Computed values

[DFT (PBEsol)] SnHgS2 (P3m1) (remark: doubtful: it relaxed to a cell whose proportions differ from the given one's by over 8%): formation energy per atom = -0.27 eV/atom
[r2SCAN+D3(BJ)-ATM] CuCdAlS3 (Cm): formation energy per atom = -0.94 eV/atom
[DFT (PBEsol)] BaRhCoP2 (I-4m2): formation energy per atom = -0.95 eV/atom
[DFT (PBEsol)] ZnSc2SeS3 (Cm): formation energy per atom = -1.32 eV/atom
[PET-OMAD-S (machine-learned potential)] Cd2Zn2Se3Te (R3m): formation energy per atom = -0.53 eV/atom
[DFT (LDA)] AlInSi2O7 (C2): formation energy per atom = -2.86 eV/atom
[DFT (LDA)] ZrMoSi2 (Pmc21): formation energy per atom = -0.56 eV/atom
[DFT (PBEsol)] LaAuAs (P3m1): formation energy per atom = -1.00 eV/atom